First-principles data

| Compound | Space group | System | Method | Result |
|---|---|---|---|---|
| barium cadmium tantalate | #164 | In$_{\mathrm{Cd}}$ defect | r²SCAN with HSE06 band edges | unpaired-spin count for q = -1 0.00 |
| In2O3 | Pbcn | N on O's site, site 8d at 0.15 0.39 0.4 | r²SCAN with HSE06 band edges | unpaired-spin count for q = 0 1; unpaired-spin count for q = -1 0.00 |
| barium metaniobate | #55 | V$_{\mathrm{Nb}}$ defect | r²SCAN with HSE06 band edges | unpaired-spin count for q = -1 2 |
| La$_3$GaO$_6$ | #36 | Ga$_{\mathrm{i}}$ defect | r²SCAN with HSE06 band edges | unpaired-spin count for q = 0 1; unpaired-spin count for q = -1 0.00; unpaired-spin count for q = -3 0.00 |
| alpha-Ga2O3 | R-3c | Al on Ga's site | r²SCAN with HSE06 band edges | unpaired-spin count for q = +2 0.00 |
| beta-boron oxide | - | S$_{\mathrm{O}}$ defect, 4a site at (0, 0.25, 0.93) | r²SCAN with HSE06 band edges | unpaired-spin count for q = +2 2 |
| CdI2-type hafnium disulfide | - | Ta$_{\mathrm{Hf}}$ defect | r²SCAN+rVV10 with HSE06 band edges | unpaired-spin count for q = -1 2 |
| TmMoO$_4$F | #12 | O$_{\mathrm{F}}$ defect | r²SCAN with HSE06 band edges | unpaired-spin count for q = +2 1 |